## ZrRhCuSn (F-43m)
MACE-MPA-0 (machine-learned potential) results
lowest optical phonon at the zone centre (negative if imaginary): 107.1 cm⁻¹

## Rb2KAu3Bi2 (R-3m), at 3 GPa
GGA-PBEsol results
lowest optical phonon at the zone centre (negative if imaginary): 34.02 cm⁻¹

## Hf3As4 (I-43d)
PET-OMat-S (machine-learned potential) results
lowest optical phonon at the zone centre (negative if imaginary): 52.94 cm⁻¹

## Ti2CoAl3 (R-3m), on the lattice of Ti2AgAl3
SevenNet-0 (machine-learned potential) results
lowest optical phonon at the zone centre (negative if imaginary): -77.62 cm⁻¹

## ordered Ge0.4375Sn0.5625 (P3m1)
r²SCAN results
remark: metallic, and in good metals electrons carry most of the heat; the lattice part leaves out scattering by electrons, so may be too high
lowest optical phonon at the zone centre (negative if imaginary): 23.06 cm⁻¹
lattice thermal conductivity along the c axis at 300 K: 11.72 W/(m K)

## Zr4RuCu (Cmmm), +0.5% equibiaxial strain in (100)
r²SCAN results
lowest optical phonon at the zone centre (negative if imaginary): 97.02 cm⁻¹

## Cs2ZrBr5I (I4mm), -1.6% equibiaxial strain in (100)
GGA-PBEsol results
lowest optical phonon at the zone centre (negative if imaginary): 20.35 cm⁻¹
mean electronic relative permittivity: 3.890
long-wavelength refractive index (mean over directions): 1.972

## Nb5V (C2/m)
PET-OMAD-S (machine-learned potential) results
lowest optical phonon at the zone centre (negative if imaginary): 105.9 cm⁻¹